{"formula": "Zr2GeSi3", "sg": "Pmma", "xc": "r2SCAN", "density [g/cm³]": 5.48, "energy above competing phases [meV/atom]": 13, "cohesive energy [eV/atom]": 5.51, "states at Fermi level [per eV per atom]": 0.21}
{"formula": "Y5Se2S5", "sg": "C2/m", "case": "(001) facet", "xc": "r2SCAN", "remark": "on the YS side of (001), N next to Y, H to S", "barrier to splitting gaseous NH3 in r2SCAN [eV]": 0.33, "barrier to splitting adsorbed NH3 in r2SCAN [eV]": 1.57, "transition-state energy for splitting NH3 in r2SCAN [eV]": 0.33, "energy of NH3's fragments side by side in r2SCAN [eV]": -0.12}
{"formula": "WIr8Tl", "sg": "Cmmm", "xc": "r2SCAN", "volume [Å³/atom]": 16.2}
{"formula": "Ta2OsAu", "sg": "P4/nmm", "xc": "r2SCAN", "formation energy [eV/atom]": -0.23}
{"formula": "G-phase Ta6Co16Si7", "xc": "r2SCAN", "formation energy [eV/atom]": -0.48}
{"formula": "TiGeSi", "sg": "Fdd2", "case": "(113) facet", "xc": "r2SCAN", "adsorption energy of whole H2 in r2SCAN [eV]": -0.38}
{"formula": "CuInAsO3I", "sg": "P-1", "xc": "HSE06", "theoretical band gap [eV]": 2.19}
{"formula": "sodium yttrium orthosilicate", "sg": "Pnma", "case": "(120) facet", "xc": "r2SCAN", "surface energy [J/m2]": 1.11}
{"formula": "Zr4Si5Se3", "sg": "P4mm", "xc": "r2SCAN", "density [g/cm³]": 5.56, "energy above competing phases [meV/atom]": 107, "cohesive energy [eV/atom]": 5.43, "states at Fermi level [per eV per atom]": 0.29}
{"formula": "CoV3O9", "sg": "C2/c", "case": "(100) facet", "xc": "r2SCAN", "adsorption energy of H2O on a metal or metalloid ion [eV]": -1.19, "adsorption energy of NH3 on a metal or metalloid ion [eV]": -1.92, "adsorption energy of H2O on a metal or metalloid ion less that of NH3 [eV]": 0.73}
{"formula": "ErLuNi", "sg": "Pnma", "case": "H_i", "xc": "r2SCAN", "remark": "4f moments left out", "binding energy of one added H atom [eV]": 0.85, "volume that one added H atom takes up [Å³]": 2.1, "change of the cell's net moment with one H atom added [μB]": 0.00}
{"formula": "orthorhombic YFeO3", "sg": "Pnma", "xc": "PBEsol, with faces that a learned potential relaxed and DFT didn't", "formation energy of a 5 nm particle, from slabs that a learned potential relaxed and DFT didn't [eV per atom]": -2.352}
{"formula": "Mn5Fe5Ga2", "sg": "C2/m", "xc": "r2SCAN", "largest atomic moment [μB]": 3.80, "magnetisation [T]": 1.66, "size of the spin polarisation at Fermi level [%]": 42, "lead of parallel spins over the best other order [meV per magnetic atom]": -32}
{"formula": "Y5Ge4Se14", "sg": "P-1", "xc": "r²SCAN+rVV10", "shear modulus [GPa]": 14, "Young's modulus [GPa]": 37}
{"formula": "Zr4CAs", "sg": "Cmc21", "case": "(011) facet", "xc": "r2SCAN", "surface energy [J/m2]": 1.64}
{"formula": "antifluorite Rb2Se", "sg": "Fm-3m", "measured": "density = 3.22 g/cm³, cohesive energy = 2.78 eV per atom (heats of formation)", "xc": "r²SCAN+rVV10", "density [g/cm³]": 3.27, "energy above competing phases [meV/atom]": -161, "cohesive energy [eV/atom]": 2.72}
{"formula": "CoNbO4", "sg": "I41md", "case": "V_O^{0}", "xc": "r2SCAN", "change of the net moment by a vacancy [μB]": 0.00}
{"formula": "FeAl7(BAs4O16)(AsO4)5", "sg": "C2", "xc": "r²SCAN+U", "density [g/cm³]": 3.45, "energy above competing phases [meV/atom]": 14}
{"formula": "OsAlSb", "sg": "Cmce", "case": "(221) facet", "xc": "r²SCAN+rVV10", "remark": "perhaps lowered by a distortion", "surface energy [J/m2]": 1.07}
{"formula": "Pb2Sb3O9Br", "sg": "P-3", "xc": "r²SCAN+rVV10, for its lowest face", "surface energy [J/m²]": 0.11, "ionisation energy of the face [eV]": 7.35}
{"formula": "NiSi3", "sg": "P21/m", "case": "(11-3) facet, NSP calculation", "xc": "r²SCAN+rVV10", "surface energy [J/m2]": 1.25}
{"formula": "ScInTe2", "sg": "R-3m", "case": "compare: mixture", "xc": "PBEsol", "volume in PBEsol [Å³ per atom]": 29.01, "formation energy in PBEsol [eV per atom]": -0.838}
{"formula": "K4PtO5", "sg": "C2", "case": "(20-3) surface", "xc": "r2SCAN", "surface energy [J/m2]": 0.31}
{"formula": "Zn15Co16TiS32", "sg": "P-4", "xc": "r2SCAN", "formation energy [eV/atom]": -0.73}